Calculated properties

- CoNi6Pd [P4/mmm, tetragonal]: PET-OMat-S (machine-learned potential) incompressibility 195 GPa
- wurtzite SeZn [P6_3mc, hexagonal]: PBE+D3(BJ) incompressibility 63 GPa [observed: SeZn (F-43m): bulk modulus = 61.8 GPa]